DFT results

According to transition-state theory on ωB97M-V//r²SCAN+rVV10, the reaction O-H* + Cu(hfac)2 → O-Cu(hfac)* + Hhfac (Cu(hfac)2 = bis(hexafluoroacetylacetonato)copper) at a full inhibitor layer of (dimethylamino)trimethylsilane (bound by SiMe3(NMe2) + H* → SiC3H9* + C2H7N; 2.8 per nm²), less one molecule per cell, on a-SiO₂ slab with 4.1 surface OH per nm² (10 Pa gas pressure, 1.45 nm² cell) (remark: not checked against measurements; one patch of a glass that a learned potential made; the slab has a lower form; with estimated vibrations) has an Arrhenius desorption energy E_des of the gaseous product, T = 250 °C of 0.67 eV and a log10 of the first-order rate constant for desorption of the gaseous product in s⁻¹ at 250 °C of 11.9.